Compound  System  Functional  Remark  Peak total electron-impact ionization cross section [Å²]
gaseous Ga(CH2Ph)Cl2  name: (benzyl)dichlorogallium  binary-encounter-Bethe (BEB) theory on Hartree-Fock orbitals with an ωB97M-V threshold  this method missed its lab check  23.1
gaseous Sn(OH)(dmamp)  name: (1-dimethylamino-2-methyl-2-propoxo)(hydroxo)tin  binary-encounter-Bethe (BEB) theory on G0W0 levels//ωB97X-D3(BJ)  this method missed its lab check  27.9